Calculated properties

Compound, Space group, Case, Method, Remark, Result
gaseous VI, -, name: vanadium monoiodide, ωB97M-V without VV10//ωB97X-D3(BJ), not checked against measurements, mean static electronic polarizability 14.4 Å³
"polar orthorhombic (Pca21) Hf0.5Zr0.5O2 with Y on 6.25% of the cation sites, Ce on 3.12% of the cation sites and compensating vacancies on 1.56% of the O sites", -, "stress-free, one quasi-random Zr15Hf14Y2CeO63 cell, uniform polarization reversal through the tetragonal structure", r²SCAN+rVV10, -, mean travel of the anions relative to the cations 0.514 Å; effective charge of an anion over its travel -1.96 e
bixbyite In2O3, Ia-3, "vacancy of O next to interstitial H, net spin 0 μB at charge +3 and 1 μB at charge +2", r2SCAN meta-GGA, "one charge is never the lowest (negative U); the pair isn't bound at some charges; the host also self-traps holes; such barriers missed their lab check, and real ones can be far lower", classical capture barrier from the configuration-coordinate curves (hole capture at charge +2) 0.30 eV
Lu2Au, "Pnma, #62", "r2SCAN structure, axes b < a < c", r²SCAN + SOC, -, mean Fermi velocity 3.22 ×10⁵ m/s
"bare Si(100), with buckled dimers (p(2×2))", -, "surface Si atom (bonded to 3 Si, and to O of the adsorbate; 0.5 Å below the adsorbate-free surface's top heavy atom) beside intact adsorbed iPrOH, coverage 0.85 per nm²", PBEsol ΔSCF on r²SCAN+rVV10 geometries, -, "core-level Si 2p3/2 binding energy (from the vacuum level of the adsorbate-free surface, calibrated to one measured line) 105.27 eV; core-level Si 2p3/2 binding-energy shift (relative to the substrate's own line) 0.92 eV"
reaction Ti(CH3CH(CH3)O)(CH3C(CH3)O)* → Ti(CH3CH(CH3)O)* + CH3C(CH3)O* on Al-terminated Al3Ti(110), -, -, optB88-vdW//rev-vdW-DF2, this method puts whole depositions too far uphill; the program warned about an electronic state, reaction energy (each species adsorbed separately) 1.07 eV
the reaction CN* → C* + N* on Si-terminated tetragonal WSi2(112), -, -, rev-vdW-DF2, this method missed its lab check; a much lower path may exist, activation barrier from the adsorbed reactant 2.07 eV
silicon carbide (SiC), "F-43m, #216", "PKA on the C sublattice, bonded to 4 Si, 184-atom cell at 0 K, kicked about 3° off [-1-1-1], 3° from pointing at a bonded neighbour, on a line that passes 0.1 Å from the Si atom 1.9 Å ahead", r²SCAN molecular dynamics, not checked against measurements; from the kinematics of one head-on collision with a free atom, minimum Xe ion energy to give the threshold recoil (for any lasting damage) 146 eV; minimum electron energy to give the threshold recoil (for any lasting damage) 204 keV
beta-silicon nitride, -, "Pt_i defect, charge 0", r2SCAN meta-GGA, such values missed their lab check; the frozen core may make Si's shifts 10 to 20% too large, initial-state Si 2p binding-energy shift from the perfect crystal (mean over 3 atoms 2.7 Å from the defect's centre) 0.18 eV; initial-state Si 2p binding-energy shift from the perfect crystal (mean over 4 atoms 3.1 Å from the defect's centre) 0.15 eV
S at the (221)[1-10] Σ9 STGB of fcc Cu, -, "substituting for Cu, 1.3 solute atoms per nm²", LAK + Landauer transport, the same calculation in r2SCAN missed its lab check on pure metals' clean boundaries; may not be converged, specific resistance added to the clean boundary's 0.158 fΩ m²; specific resistance 0.411 fΩ m²; mean electron reflection probability 31.9 %; Landauer conductance per area 0.7754 ×10¹⁵ S/m²
gas-phase dissociation MgCp(SH) → MgCp + SH, -, -, CCSD(T)//ωB97X-D3(BJ), not checked against measurements, bond dissociation energy at 0 K 3.65 eV
m-hafnium oxide, -, Pd_Hf defect, G₀W₀@r²SCAN + r²SCAN relaxation energies, less sure for a partly filled d or f shell; the host's gap may be too narrow; not converged with the cell's size; not checked against measurements, transition level above valence band (-2/-3) 4.45 eV
TiSi2, Fddd, "interstitial Si, with a the shortest axis and c the longest", PBEsol + transition-state theory with r²SCAN vibrations, the same calculation in r2SCAN missed its lab check on diffusion in compounds, log10 of the defect's own diffusion coefficient in cm²/s at 300 °C (along c) -5.5
gas-phase reaction RhH(PF3)4 → Rh(PF3)4 + H, -, -, PBE0-D3(BJ), not checked against measurements, reaction enthalpy at 298 K 306.2 kJ/mol; reaction entropy at 298 K and 1 bar 138 J/(mol K)
gas-phase reaction SiBr2Cl2 → SiBr2Cl + Cl, -, -, ωB97M(2)//PBE0-D3(BJ), not checked against measurements, reaction enthalpy at 298 K 446.9 kJ/mol
bare amorphous InGaZnO4, -, "surface In atom (bonded to 4 O, and to Cl of the adsorbate; 1.2 Å below the adsorbate-free surface's top heavy atom) beside intact adsorbed TiCl4, coverage 0.86 per nm²", r²SCAN on r²SCAN+rVV10 geometries, "one small patch, and a learned potential made the glass", "Bader charge of In (ground state) 1.84 e; Bader charge of In (with the core hole, counting its charge) 2.27 e"
α-cristobalite SiO2(101) with 4.9 single silanols per nm², -, "band of the bend of OH bonded to Si (mixed with the Si-O stretch of OH bonded to Si; motion of the slab's own bonds; 4 modes per cell) at the reacting site before the step O-H* + SiMe2(NMe2)2 → O-SiMe(NMe2)2* + CH4, 1.6 nm² cell", r²SCAN+rVV10, not checked against measurements, "infrared intensity (per cell, field normal to the surface) 130 km/mol"
bare Ru(0001), -, "reaction [C2H5O]* + MoCl5 → Cl* + [C2H5O]MoCl4 at a full inhibitor layer of ethanol (bound by EtOH → C2H5O* + ½ H2; 5.7 per nm²), 1.57 nm² cell, gas at 10 Pa", transition-state theory on optB88-vdW//r²SCAN+rVV10, "not checked against measurements; a lower path may exist; from a constrained structure, not a true saddle; the adsorbed precursor is ionized, so this holds only at about one per cell; the products lie above the transition state; the separated products may be too high; the top may be a constrained point on the way into the layer; with estimated vibrations", "log10 of the net rate per site in s⁻¹, ignoring competing reactions (250 °C) 2.8; log10 of the net rate per site in s⁻¹, ignoring competing reactions (400 °C) 3.3; log10 of the net rate per site in s⁻¹, ignoring competing reactions (550 °C) 2.7"
scandium-doped R3m InGaZnO4 with a dopant concentration of 3.1×10²¹ cm⁻³ (25% of the zinc sites), -, "crystal with Ga and Zn in separate layers, periodic array of neutral dopants, at the undoped r2SCAN lattice, no spin-orbit coupling", HSE06 on r²SCAN geometries, not checked against measurements; the valence band edge is ill-defined, shift on doping of the lowest level into which the valence band edge splits -0.898 eV; spectral weight of the lowest level into which the valence band edge splits 26 %; shift on doping of the second-lowest level into which the valence band edge splits -0.715 eV; spectral weight of the second-lowest level into which the valence band edge splits 13 %; shift on doping of the third-lowest level into which the valence band edge splits -0.347 eV; spectral weight of the third-lowest level into which the valence band edge splits 29 %
3L-MoS2 in the AbA-BcB-CbC configuration, -, "sites lettered from the bottom, anions in capitals", rev-vdW-DF2, not checked against measurements, valence band maximum relative to the vacuum above -5.615 eV; conduction band minimum relative to the vacuum above -4.546 eV
"dimerized Ge(100) slab (2×1 reconstruction, one terminal H per dimer atom)", -, "gain peak (mostly the umbrella of CH3 bonded to N) in the infrared difference spectrum (after less before, reacting groups only, field normal to the surface, 20 cm-1 line width) of the step Ge-H* + Hf(NMe2)4 → Ge-Hf(NMe2)3* + HNMe2, 1.3 nm² cell", r²SCAN+rVV10, the product may have lower forms, harmonic wavenumber 1459 cm-1
"vacancy-compensated Sc-doped HfO2 (monoclinic, P21/c) with 6.25% Sc on cation sites and 1.56% vacancies on O sites", -, "clamped to the polar phase's (001) plane at -3% biaxial strain, in its own lowest orientation, one quasi-random Hf30Sc2O63 cell", r²SCAN+rVV10, not checked against measurements, "mean static permittivity (at fixed strain) 16.1; static permittivity normal to the film (at fixed strain, with its long axis along the film's normal and its twofold axis in the film's plane) 14.4; mean optical permittivity 4.60; lowest principal static permittivity (at fixed strain) 13.9; middle principal static permittivity (at fixed strain) 16.8; highest principal static permittivity (at fixed strain) 17.7"
addition reaction OsO4 + SiH4 → OsO3(SiH3)(OH) in the gas phase, -, -, PW6B95-D3(BJ)//ωB97X-D3(BJ), "not checked against measurements; a species has a lower, rearranged form", reaction enthalpy at 298 K 13.5 kJ/mol
(10-10)-plane 180° domain wall of wz-MgS, -, "the zigzag inversion boundary IDB*, at +3% biaxial strain across the polar axis", r²SCAN+rVV10, not checked against measurements; small changes of the gap are unreliable, "theoretical band gap (of a single domain, on the supercell's k-mesh) 3.73 eV; theoretical band gap (with the walls, on the supercell's k-mesh) 3.69 eV; valence band edge relative to a single domain's 0.03 eV; conduction band edge relative to a single domain's 0.00 eV"